First-principles data

loss of one H atom from adsorbed CH3CH(CH3)OH to the Ir(111) surface, leaving CH3C(CH3)OH* and H*, at a CO precoverage of 7.8 per nm², surface cell area 1.03 nm² by harmonic transition-state theory on rev-vdW-DF2 (remark: this method missed its lab check on clean surfaces' barriers; the layer rearranges into a higher form than its reference, and a lower one may exist; the barrier may be too high, as the path starts above the reactants' lowest state; the barrier may be too low, as DFT didn't follow the whole path; may be too fast, as any rise to the separated fragments isn't counted) → log10 k_fwd (s⁻¹) at 200 °C 7.2, log10 k_fwd (s⁻¹) at 300 °C 8.3, log10 k_fwd (s⁻¹) at 400 °C 9.0
an N vacancy near the interface of pseudomorphic Al0.5Ga0.5N on GaN(0001), 3.6 Å into the GaN from interface 2, the N face, (000-1), of GaN against Al0.5Ga0.5N, at a site bonded to 4 Ga by HISS (remark: one site in one model; the same calculation in HSE06 missed its lab check) → Fermi level position above the GaN VBM where the stable charge state changes between +3 and +1 0.90 eV, Fermi level position above the GaN VBM where the stable charge state changes between +1 and 0 3.60 eV, Fermi level position above the GaN VBM where the stable charge state changes between 0 and -1 3.66 eV
pristine InP(110), N atom (bonded to 2 C and Hf; one of 2 alike) of intact adsorbed HfCp(NMe2)3, 0.68 nm⁻² coverage by PBEsol ΔSCF on r2SCAN+rVV10 geometries (remark: not checked against measurements) → core-level shift of N 1s, referenced to N bonded to 2 C and Hf in isolated HfCp(NMe2)3, mean of 3 such atoms 0.41 eV
(101) surface of α-cristobalite SiO2 with a single-silanol density of 4.9 nm⁻², N atom (in a molecule with no bond to the surface; bonded to 2 H and C; accepting an H bond from O, donating an H bond to O) of intact adsorbed tBuNH2, 0.61 nm⁻² coverage by r2SCAN ΔSCF on r2SCAN+rVV10 geometries (remark: its lab check passed, but had no case like this) → E_B(N 1s) (adsorbate-free surface E_vac = 0, calibrated to one experimental line) 405.00 eV
SiHCl2 adsorption on the Ru/Si-terminated CsCl-type RuSi(110) surface bearing 12.3 O per nm², surface cell area 0.97 nm² by rev-vdW-DF2 (remark: this method missed its lab check on clean surfaces; the surface itself rearranges; the layer rearranges into a lower form than its reference; the search may have missed a lower arrangement of the layer; may include a further rebuilding of the surface) → E_form (ref. HCl(g), SiH4(g), H2(g)) -1.69 eV, ΔE_ads relative to the clean surface (positive = weaker adsorption) 1.42 eV
interstitial K in amorphous Ta50Si20N30, relaxation started from the biggest holes in the network, averaged over sites by r2SCAN meta-GGA (remark: a learned potential made the glass) → K Bader charge at the local minimum 0.61 e, volume of the Bader basin of K at its resting site 14.2 Å³, local magnetic moment of K in the relaxed position 0 Bohr magnetons, nearest-neighbour distance from K at its equilibrium position 2.52 Å
the transition state for diffusion of P into the Si-terminated tetragonal WSi2(112) surface, 1.2 P atoms/nm², between its most stable site up to 2.15 Å deep and that 2.15 to 4.3 Å deep by rev-vdW-DF2 (remark: rough, as the saddle is mainly a motion of other atoms; the saddle leads to a state with a displaced host atom) → ν_⊥(P) (lower of two modes perpendicular to the path, fixed host) 322 cm^-1, upper transverse-mode frequency of phosphorus in the rigid-lattice approximation 560 cm^-1
Zr2Al2O7 (amorphous), reaction Zr-O + NH3 → Zr-NH2 + H-O of one molecule with one Zr-O bond, reaction at one typical 2.17 Å bond, where the attacked Zr has 7 O ligands and the departing O binds 1 Al and 2 Zr at 97° and 107° to that bond by PBE0-D3(BJ) on r2SCAN+rVV10 geometries (remark: not checked against measurements; a learned potential made the glass; other bonds change too; the search is unsure in glasses with a metal) → energy of the pre-reaction complex relative to the gas-phase molecule and the bare glass 1.29 eV
the reaction SiCl2OCH(CH3)2* → CH3CH(CH3)O* + SiCl2* on Si/Ti-terminated Ti5Si3(0001) by rev-vdW-DF2 (remark: the program warned about an electronic state; the barrier may be too low, as DFT didn't follow the whole path) → O–Si distance in the transition state, breaking bond 2.50 Å, magnitude of the TS imaginary frequency with the slab atoms held fixed 121 cm^-1, net Bader charge on the adsorbate in the activated complex -1.10 e, zero-point energy correction to the forward activation energy -0.04 eV
amorphous Ga-Zn oxide (Ga:Zn = 1:5), O atom (bonded to 1 Ga and 2 Zn; 2.99 Å from the defect) at interstitial H (charge +1; as a hydroxyl; nearest metals Ga at 2.4 Å, Zn at 2.4 Å, Zn at 2.5 Å, Ga at 2.6 Å and Zn at 2.7 Å) by r2SCAN meta-GGA (remark: such values missed their lab check; a learned potential made the glass) → ¹⁷O quadrupole coupling constant (C_Q) 3.49 MHz, asymmetry parameter of the nuclear quadrupole interaction 0.63
non-crystalline In-Zn oxide of metal composition In:Zn = 2:1, O atom (neighbours In at 2.07 Å (which has 5 O), In at 2.10 Å (5 O), In at 2.13 Å (5 O); 2.63 Å from the defect) at an O vacancy (charge 0; the missing O was bonded to 3 In and 1 Zn; nearest metals In at 1.6 Å, In at 2.1 Å, In at 2.4 Å, Zn at 2.7 Å and In at 3.7 Å) by r2SCAN with half a core hole (remark: such values missed their lab check; a learned potential made the glass; it may ionize in a larger cell) → oxygen K-edge absorption threshold shift ΔE relative to the same atom in the absence of the defect -0.03 eV, ΔE_centroid (O K-edge XAS, relative to the same atom without the defect) 0.02 eV
Nb2N (space group P-31m), Zn migration by the interstitial mechanism by RPBE on r2SCAN geometries (remark: not checked against measurements) → E_m in the (001) plane 1.38 eV, migration barrier in all three dimensions 2.85 eV, dissolution energy of Zn at the rate-limiting saddle point (reference: bulk zinc) 6.05 eV, relative energy of the true interstitial configuration, referenced to the most stable configuration with the atom on a host site 0.19 eV, migration barrier for purely interstitial diffusion, without occupying a host lattice site 1.19 eV
GaN, P_N-Ca_Ga, charge 0, spin 1/2, about C3v symmetry, nucleus: Ga with 3 N at 1.91 to 1.95 Å and 1 P at 2.23 Å, 2.23 Å from the atom with the most spin, mean of 3 alike by PBEsol on HSE06 geometries (remark: the isotropic part lacks core polarization) → Fermi contact term for ⁶⁹Ga -38.3 MHz, anisotropic part (A∥ − a_iso)/2 of the ⁶⁹Ga hyperfine interaction 1.84 MHz
product complex of the gas-phase ligand exchange Ru(CH2CHCH2)2(cod) + SiH2Cl2 → Ru(CH2CHCH2)(cod)Cl + SiH2ClCH2CHCH2, singlet; cod: 1,5-cyclooctadiene by ωB97X-D3(BJ) → entropy relative to the separated reactants at 298 K and 1 bar -163.3 J/(mol K), Hirshfeld charge of the first reactant fragment 0.27 e
non-crystalline Ga-Zn oxide of metal composition Ga:Zn = 1:1, Ga atom (bonded to 5 O at 1.83 to 2.08 Å), defect-free, melt-quenched sample 8 by LAK on r2SCAN geometries (remark: such values missed their lab check; a learned potential made the glass) → nuclear quadrupole coupling constant C_Q of ⁷¹Ga -21.5 MHz
Al7BN8 (space group Cm, #8), Li_Al defect, ordered alloy, 4-fold N-coordinated 4b site, mean host bond length 1.90 Å, optimal growth conditions for incorporation on this site, μ(Li) = -0.66 eV and μ(Al) = -2.23 eV with respect to the elements by r2SCAN with HSE06 band edges (remark: a lower state may be missing; the host itself is unstable; the chemical potentials are unsure; an unsure finite-size correction; not checked against measurements) → formation energy in the +4 charge state with the Fermi level at the valence band maximum 1.16 eV
gas-phase ligand-exchange reaction SiH3N(CH3)2 + TiCl4 → SiH2ClN(CH3)2 + TiHCl3 by ωB97X-D3(BJ) → entropy of activation at 298 K and 1 bar (singlet pathway, from separated reactants) -202.5 J/(mol K), ΔZPE‡ (singlet, relative to separated reactants) 10.7 kJ mol⁻¹
the aqueous cleavage of the Ge-H bond of Ge(GeH3)(SiH3)2-H (a cluster model of SiGe) by HF2⁻, 3 further explicit waters, etchant at 1 mol/L, direct path with no adduct by ωB97M-V/SMD//B3LYP-D4 (remark: this method missed its lab check) → electronic energy of the pre-reaction complex with respect to the separated reactants -25.3 kJ mol⁻¹, electronic energy of the transition state relative to the separated reactants (Ge-F forms, Ge-H breaks and H transfer) 83.2 kJ/mol, relative electronic energy of the product complex (separated reactants set to zero) -14.7 kJ mol⁻¹
MoS2, S PKA, 2H polytype, bonded to 3 Mo, 150-atom cell at 0 K, r2SCAN+rVV10 lattice, recoil about 3° off [0001] and 47° from a bonded neighbour, impact parameter 0.2 Å to the S atom 3.1 Å ahead by r2SCAN molecular dynamics → max. PKA displacement (E_PKA = 6.91 eV) 0.85 Å, max. PKA displacement (E_PKA = 11.9 eV) 1.17 Å, max. PKA displacement (E_PKA = 17.2 eV) 1.87 Å, max. PKA displacement (E_PKA = 20.6 eV) 2.04 Å, max. PKA displacement (E_PKA = 24.8 eV) 2.59 Å, max. PKA displacement (E_PKA = 29.7 eV) 2.99 Å
Cl occupying the oxygen site in a-InGaZnO4 cooled from the melt at 270 K/ps, nearest neighbors of the original O atom: Ga (1.83 Å), Zn (2.02 Å), In (2.14 Å), In (2.21 Å) by r2SCAN meta-GGA (remark: a learned potential made the glass; not checked against measurements; one site in one model) → Fermi level, counted upwards from the conduction band minimum, at which the ion takes two electrons and parts into a neutral O vacancy and a distant ion (charge +1) -0.19 eV
the product complex of the gas-phase protolysis Ir(hfac)(CO)2 + HCl → IrCl(CO)2 + Hhfac, singlet; Hhfac: hexafluoroacetylacetone (enol), hfac: hexafluoroacetylacetonate by r2SCAN-D4//ωB97X-D3(BJ) (remark: not checked against measurements) → ΔH_298 with respect to the isolated reactants -7.4 kJ mol⁻¹
lone Zn ad-atom on Pd(100) by RPBE (remark: the same calculation in r2SCAN+rVV10 missed its lab check on barriers; the slab's magnetism may be an artefact) → hopping diffusion barrier E_hop along the lowest-barrier direction 0.611 eV, activation energy for adatom exchange with a surface atom 0.762 eV
Zr (space group P6_3/mmc, #194), magnesium diffusing by the vacancy mechanism, Zr-site substitutional–vacancy pair, vacancy also on the Zr site by optB86b-vdW on r2SCAN geometries (remark: not checked against measurements) → E_m in the (001) plane 0.67 eV, E_m (3D), upper bound 0.67 eV, E_saddle,max (solute hops) − E_min (solute–vacancy pair) 0.69 eV, solute–vacancy binding enthalpy at 0 K (positive when the pair is bound) 0.03 eV
the gas-phase protolysis Ta(OH)2Cl3 + H2O → Ta(OH)3Cl2 + HCl by CCSD(T)//ωB97X-D3(BJ) (remark: the same calculation in ωB97M-V missed its lab check on activation energies; its basis overbinds saddles with such heavy atoms, so the barrier is probably too low) → activation enthalpy at 298 K relative to the separated reactants on the singlet surface -0.4 kJ mol⁻¹